Computed values

Formula & Functional & Minimum adsorbate–surface B–Ti distance [Å] & Minimum adsorbate–surface B–Al distance [Å] & Minimum adsorbate–surface N–Al distance [Å] & Minimum adsorbate–surface N–Ti distance [Å] & B–N bond length in the adsorbate [Å] \\
\hline
BN adsorbed on the Al-terminated Al$_{3}$Ti(110) surface & rev-vdW-DF2 & 2.22 & 2.23 & 1.92 & 2.33 & 1.42 \\